{"compound": "CuInSn4", "space_group": "C2/c, #15", "system": "recoil-free γ-ray resonance absorption by tin-119", "method": "r²SCAN", "⟨δ⟩ relative to CaSnO3 or SnO2 [mm/s]": 2.77}
{"compound": "CaAlSn2", "space_group": "I4/mmm, #139", "system": "recoil-free γ-ray resonance absorption by tin-119", "method": "r²SCAN", "⟨δ⟩ relative to CaSnO3 or SnO2 [mm/s]": 2.20}
{"compound": "Ba3Sn5", "space_group": "Cmcm, #63", "system": "recoil-free γ-ray resonance absorption by tin-119", "method": "r²SCAN", "⟨δ⟩ relative to CaSnO3 or SnO2 [mm/s]": 2.25}
{"compound": "Au3Sn4As", "space_group": "Cmmm, #65", "system": "recoil-free γ-ray resonance absorption by tin-119", "method": "r²SCAN", "⟨δ⟩ relative to CaSnO3 or SnO2 [mm/s]": 2.43}
{"compound": "Ba2Zn3Sn4Ge", "space_group": "P-4m2, #115", "system": "recoil-free γ-ray resonance absorption by tin-119", "method": "r²SCAN", "⟨δ⟩ relative to CaSnO3 or SnO2 [mm/s]": 2.11}
{"compound": "In2Sn3Cl8", "space_group": "C2/m, #12", "system": "recoil-free γ-ray resonance absorption by tin-119", "method": "r2SCAN+rVV10", "⟨δ⟩ relative to CaSnO3 or SnO2 [mm/s]": 4.14}
{"compound": "La4RuSn8", "space_group": "Pmm2, #25", "system": "recoil-free γ-ray resonance absorption by tin-119", "method": "r²SCAN", "⟨δ⟩ relative to CaSnO3 or SnO2 [mm/s]": 2.13}
{"compound": "Sr2TiPt4Sn3", "space_group": "P-4m2, #115", "system": "recoil-free γ-ray resonance absorption by tin-119", "method": "r²SCAN", "⟨δ⟩ relative to CaSnO3 or SnO2 [mm/s]": 1.59}
{"compound": "La2MgSn9", "space_group": "P4/mmm", "system": "119Sn Mössbauer spectrum", "method": "r²SCAN", "⟨δ⟩ relative to CaSnO3 or SnO2 [mm/s]": 2.57}
{"compound": "InGa2Sn4", "space_group": "Cmmm, #65", "system": "recoil-free γ-ray resonance absorption by tin-119", "method": "r²SCAN", "⟨δ⟩ relative to CaSnO3 or SnO2 [mm/s]": 2.61}
{"compound": "SmCu2Sn2", "space_group": "P4/nmm, #129", "system": "recoil-free γ-ray resonance absorption by tin-119", "method": "r²SCAN", "⟨δ⟩ relative to CaSnO3 or SnO2 [mm/s]": 1.77}
{"compound": "Mg2Ni3Sn2", "space_group": "R3m, #160", "system": "recoil-free γ-ray resonance absorption by tin-119", "method": "r²SCAN", "⟨δ⟩ relative to CaSnO3 or SnO2 [mm/s]": 1.54}
{"compound": "La2GaSn8", "space_group": "P4/mmm, #123", "system": "recoil-free γ-ray resonance absorption by tin-119", "method": "r²SCAN", "⟨δ⟩ relative to CaSnO3 or SnO2 [mm/s]": 2.56}
{"compound": "Sr2Sn3", "space_group": "Immm, #71", "system": "recoil-free γ-ray resonance absorption by tin-119", "method": "r²SCAN", "⟨δ⟩ relative to CaSnO3 or SnO2 [mm/s]": 2.25}
{"compound": "CoSn2 (cobalt distannide)", "space_group": "Cmce, #64", "system": "recoil-free γ-ray resonance absorption by tin-119", "method": "r²SCAN", "⟨δ⟩ relative to CaSnO3 or SnO2 [mm/s]": 1.86}
{"compound": "In5GaSn4", "space_group": "P4/mmm", "system": "119Sn Mössbauer spectrum", "method": "r²SCAN", "⟨δ⟩ relative to CaSnO3 or SnO2 [mm/s]": 2.81}